According to r²SCAN+SOC, In2AlGaNSb3 [Pmm2] (remark: doubtful: the cell and its end members may not have kept one structure) has an energy of mixing from In2Al2NSb3 and In2Ga2NSb3 in the Pmm2 structure of 37.19 meV/atom.